With r2SCAN, we obtain for In2PdY in #63 a mean atomic volume of 22 Å³/atom.
With r2SCAN+rVV10, we obtain for C12H8O14Sr2 in #2 a bulk modulus K of 34 GPa.
Calculations on HfGeSe6 in #12 with r2SCAN+rVV10 yield an electric field gradient (EFG) V_zz at hafnium nuclei of 0.97 ×10²¹ V/m², an asymmetry parameter of the electric field gradient at Hf of 0.52, a magnitude of the Hf quadrupole coupling constant of 79.3 MHz, a highest NQR transition frequency for Hf of 16.5 MHz, an electric field gradient (EFG) V_zz at germanium nuclei of -13.6 ×10²¹ V/m² and an asymmetry parameter of the electric field gradient at Ge of 0.24.
Calculations on HfMgLa2O6 in #148 with r2SCAN + spin-orbit coupling yield a VB spin splitting of 0.00 meV, a valence-band spin-splitting coefficient α of 0.00 eV Å, a conduction-band spin splitting Δ_c of 0.00 meV and a SOC-induced spin-splitting parameter α (conduction band) of 0.00 eV Å.
With r2SCAN, we obtain for SrPd4SnAs2 in P4/mmm an imaginary part of the dielectric constant due to interband transitions at 3 eV of 8.3 and an imaginary part of the dielectric constant due to interband transitions at 5 eV of 5.8.
With r2SCAN+U, we obtain for spinel Fe2CdO4 a VB1–VB2 splitting in the spin channel of the VBM of 0.00 eV.
With r2SCAN, we obtain for Nb3Cl7 in #64 an elastic constant C44 of 17.2 GPa, an elastic constant C55 of 26.3 GPa and an elastic constant C66 of 14.1 GPa.
Calculations on Zn2Cu3V in #123 with r2SCAN yield a net spin moment of 0.0 μB/atom.